Computed values

r²SCAN+U gives Fe1 K1 O4 Pt1 (space group P2/m) a magnetic moment of 0.00 μB/atom.